compound & case & theory & remark & result \\
\hline
otherwise H-covered 4H-SiC(0001) with bilayer steps & reaction SiCl3CH3(g) → SiCl2CH3* + Cl* (dissociative adsorption) at two neighbouring atoms of a step's edge (bare C and bare C), 2.62 nm² cell & r2SCAN+rVV10 & - & d(Si-C) of the new bond, product 1.97 Å; d(Cl-C) of the new bond, product 1.83 Å \\
methylated amorphous SiO$_{2}$ as a model for SiOCH, with 2.8 Si–CH$_{3}$ nm⁻² and 1.4 OH nm⁻² & reaction OH* + BuCCH → C6H9* + H2O (BuCCH = 1-hexyne), surface cell area 1.45 nm² & r2SCAN+rVV10 & one patch of a glass that a learned potential made; the slab may have a lower form & d(Si–C) of the new bond in the product 1.79 Å \\
H-capped silicon (100)-(2×1) surface, one H on each atom of the dimers & reaction Si-H* + Hf(MeCp)2Me2 → Si-Me* + HfH(MeCp)2Me (Hf(MeCp)2Me2 = dimethylbis(methylcyclopentadienyl)hafnium), surface cell area 1.18 nm² & r2SCAN+rVV10 & - & d(Si–C) of the new bond in the product 1.89 Å \\